First-principles data

At the r2SCAN level, a (0 0 1)-oriented surface of B2 Hf1 Nb1 (Amm2, #38) shows a surface energy of 2.58 J/m2.